DFT results

Within transition-state theory on r2SCAN+rVV10, the reaction O-[C3H9Si]* + TaCl5 → O-TaCl4* + [C3H9Si]Cl at a full inhibitor layer of (dimethylamino)trimethylsilane (bound by SiMe3(NMe2) + H* → SiC3H9* + C2H7N; 2.8 per nm²) on a-SiO2 slab with 4.1 surface OH per nm² (1.45 nm² slab cell, gas phase at 10 Pa) (remark: not checked against measurements; an unconfirmed saddle; one patch of a glass that a learned potential made; the slab has a lower form; with estimated vibrations) is found to have an Arrhenius activation energy E_a with the adsorbed state as initial state, T = 400 °C of 1.57 eV, a log10 of the forward prefactor in s⁻¹ at 400 °C, with the adsorbed state as the initial state of 14.4, a base-10 logarithm of the unimolecular rate constant from the adsorbed state in s⁻¹ at 400 °C of 2.6, a log10(k_rev/s⁻¹) at 400 °C of 3.9 and a log10 of the reactive sticking probability at 400 °C of -11.2.

Cr on Al's site in wurtzite AlN in P63mc was studied in HSE06 (remark: this method missed its lab check), where its lowest stable defect charge state equals -2 e.

The reaction O(surface) + 2 HBr(g) → 2 Br(surface) + H2O(g) on initially bare MgO(100), after replacing 0.7 O per nm² by 2 Br each (1.41 nm² slab cell) was studied in r2SCAN+rVV10 (remark: not checked against measurements), where its mean reaction energy between zero coverage and this coverage equals -0.97 eV.

the gas-phase reaction YCp3(thf) → YCp3 + THF (thf: tetrahydrofuran) was studied in a collision-limit estimate on PBE0-D3(BJ) (remark: not checked against measurements; at the collision or kT/h limit), where its log₁₀ of the upper-bound high-pressure-limit rate coefficient in s⁻¹ at 300 °C equals 13.1 and its log₁₀ of the upper-bound high-pressure-limit rate coefficient in s⁻¹ at 400 °C equals 13.1.

Zn+W co-substituted rocksalt AlN (cation-site fractions: 6.25% Zn, 2.08% W) (cell and ions relaxed to zero stress, single Al44Zn3WN48 SQS cell) was studied in HSE06 on r2SCAN+rVV10 geometries (remark: not checked against measurements), where its VBM position with the wurtzite VBM as zero, anion-aligned equals 0.46 eV and its conduction band minimum relative to that of the wurtzite phase, anion-aligned equals 0.00 eV.

Within r2SCAN+rVV10, the antipolar Pbca phase of HfO2 with Al substituted on 6.25% of the cation sites and 1.56% of the O sites vacant for charge compensation (epitaxial constraint: polar phase (001), biaxial strain +1%, orientation of lowest energy for this phase, 1 SQS, Hf30Al2O63) (remark: not checked against measurements) is found to have a pseudocubic lattice parameter, shortest axis of 4.937 Å, an intermediate pseudocubic lattice parameter of 5.048 Å and a longest pseudocubic lattice parameter of 5.275 Å.

Within r2SCAN, zinc at an interstitial site in zinc-blende GaP in F-43m, cubic (remark: this charge state isn't settled) is found to have a Q_Bader(Zn), q = +2 of 0.76 e.

substitutional Ag on Al sites at the Σ3 (112)[1-10] STGB in CsCl-structured RuAl (solute coverage of 4.59 nm⁻²) was studied in LAK + Landauer transport (remark: the same calculation in r2SCAN missed its lab check on pure metals' clean boundaries; a lower, rearranged form isn't counted; the solute changed the boundary's structure; may not be converged), where its solute-induced increase in specific grain boundary resistance equals 0.62 fΩ m², its specific resistance equals 1.32 fΩ m², its 1 − T̄ (T̄ = mean electron transmission probability) equals 64.2 % and its area-normalised Landauer conductance, G/A equals 0.4879 ×10¹⁵ S/m².